DFT results

Formula  Case  Method  Remark  O-C bond length within the adsorbate [Å]
CO2 adsorbed on the CO-precovered Al-terminated RuAl(100) surface (11.2 CO/nm²)  supercell area of 1.07 nm²  rev-vdW-DF2  an adsorbed state may be short-lived  1.17